BiCd2SbI4 (P2/m) by r2SCAN+rVV10 → shear modulus 10 GPa, Young's modulus 25 GPa
(103) RhCoMgS4 surface (Imma), NSP calculation by r2SCAN → surface energy 0.98 J/m2
WAlLaO6 (P312) by HSE06 → calculated band gap 4.60 eV
ZnCdO2 (P3m1) by r2SCAN → bulk modulus 120 GPa